First-principles data

Within GGA-PBEsol, Ba4PdPt3Te4 (space group C2) is found to have a calculated Eg of 0.00 eV.